Ni4Pt5Co [P4/mmm, #123] / PBEsol+DMFT / long-time d-shell moment in the paramagnet (maximum over sites): 1.250 μ_B / maximum instantaneous local moment of a d shell: 1.784 μ_B
Al3Zn9Mo2 [P-3m1, #164] / PBEsol+DMFT / long-time d-shell moment in the paramagnet (maximum over sites): 0.064 μ_B / maximum instantaneous local moment of a d shell: 1.700 μ_B
ZrNbMn2 [Fm-3m] / PBEsol+DMFT / long-time d-shell moment in the paramagnet (maximum over sites): 0.363 μ_B / maximum instantaneous local moment of a d shell: 1.941 μ_B
LiSr3Ru2O9 [P-3] / PBEsol+DMFT / long-time d-shell moment in the paramagnet (maximum over sites): 1.258 μ_B / maximum instantaneous local moment of a d shell: 2.037 μ_B
Mn6Ge2P [P-62m, #189], neutral manganese on the germanium site (MnGe), supercell of 27 atoms / PBEsol+DMFT / long-time d-shell moment in the paramagnet (maximum over sites): 3.241 μ_B / maximum instantaneous local moment of a d shell: 3.506 μ_B
ZnCuPd3 [Cmcm, #63] / PBEsol+DMFT / long-time d-shell moment in the paramagnet (maximum over sites): 0.016 μ_B / maximum instantaneous local moment of a d shell: 0.545 μ_B / quasiparticle mass enhancement: 1.012
Fe2AlSi [Pm-3m], neutral Si vacancy (site 2 of 2), 32-atom cell / PBEsol+DMFT / long-time d-shell moment in the paramagnet (maximum over sites): 0.664 μ_B / maximum instantaneous local moment of a d shell: 1.757 μ_B
ZnFe2Hf2 [P4/mbm, #127], neutral missing zinc atom (VZn), supercell of 30 atoms / PBEsol+DMFT / long-time d-shell moment in the paramagnet (maximum over sites): 0.728 μ_B / maximum instantaneous local moment of a d shell: 1.895 μ_B
copper(II) metasilicate [Pmma, #51], bismuth atom occupying a silicon lattice site (BiSi), 1 out of 6 / PBEsol+DMFT (remark: not the ground state) / long-time d-shell moment in the paramagnet (maximum over sites): 0.872 μ_B / maximum instantaneous local moment of a d shell: 0.945 μ_B
LaMnIn5 [P4/mmm], neutral La-on-Mn antisite, 28-atom cell / PBEsol+DMFT / long-time d-shell moment in the paramagnet (maximum over sites): 3.286 μ_B / maximum instantaneous local moment of a d shell: 3.477 μ_B
Sn2Pd9Fe [P4/mmm, #123] / PBEsol+DMFT / long-time d-shell moment in the paramagnet (maximum over sites): 3.032 μ_B / maximum instantaneous local moment of a d shell: 3.131 μ_B
Co4VHf [F-43m, #216] / PBEsol+DMFT / long-time d-shell moment in the paramagnet (maximum over sites): 0.767 μ_B / maximum instantaneous local moment of a d shell: 2.103 μ_B
ordered MnAl1.5Ga1.5 [C222, #21] / PBEsol+DMFT / long-time d-shell moment in the paramagnet (maximum over sites): 2.176 μ_B / maximum instantaneous local moment of a d shell: 2.730 μ_B
Fe3InSnPb [Amm2] / PBEsol+DMFT / long-time d-shell moment in the paramagnet (maximum over sites): 1.865 μ_B / maximum instantaneous local moment of a d shell: 2.353 μ_B / quasiparticle mass enhancement: 5.029
chalcopyrite AgInS2 [I-42d], Mo substituting for In, 1 in 8 / PBEsol+DMFT / long-time d-shell moment in the paramagnet (maximum over sites): 0.999 μ_B / maximum instantaneous local moment of a d shell: 1.760 μ_B
Cu2Te2O5Cl2 [P-4, #81], sulfur atom occupying a chlorine lattice site (SCl), 12.5% S-doped / PBEsol+DMFT (remark: not the ground state) / long-time d-shell moment in the paramagnet (maximum over sites): 0.855 μ_B / maximum instantaneous local moment of a d shell: 0.936 μ_B